Calculated properties

A Si–Sr defect pair (Si_Hf–Sr_Hf) in monoclinic hafnium dioxide (charge -1, spin 1/2, about C1 symmetry, nucleus: Sr with 7 O at 2.27 to 2.61 Å, part of the defect, 4.41 Å from the atom with the most spin) was studied in DD-PBE0 on HSE06 geometries (remark: this charge is never the stable one; the isotropic part lacks core polarization), where its isotropic ⁸⁷Sr hyperfine coupling constant equals -5.08 MHz and its b(⁸⁷Sr) (hyperfine convention A∥ = a + 2b) equals -1.31 MHz.
Within r2SCAN on HSE06 geometries, a substitutional Hg impurity at the Ti site in tetragonal strontium titanium oxide [I4/mcm] (charge -1, spin 1/2, about C1 symmetry, nucleus: Sr with 11 O at 2.54 to 2.91 Å, 3.41 Å from the atom with the most spin, mean of 2 alike) (remark: this charge is never the stable one; some of the distortion may be the host's own; the isotropic part lacks core polarization) is found to have an isotropic ⁸⁷Sr hyperfine coupling constant of 1.73 MHz and a b(⁸⁷Sr) (hyperfine convention A∥ = a + 2b) of 0.01 MHz.